Task: estimate the r2SCAN + T-matrix and Boltzmann transport result for Mn_Si in 4H-carborundum (4H structure, k site of the Si sublattice, defect charge -2, 5 unpaired spins, 1E20 defects/cm3, scattering by free electrons and holes omitted, mean over crystal directions) (remark: this method missed its lab check on dopants that give free carriers; the defect's scattering is probably a little low; leaves out scattering by the defect's spin or reorientation).
Answer: lattice thermal conductivity at 300 K with a boundary scattering length of 20 nm 24.8 W/m-K, lattice thermal conductivity at 300 K with a boundary scattering length of 100 nm 52.4 W/m-K and lattice thermal conductivity at 300 K with a boundary scattering length of 1000 nm 96.7 W/m-K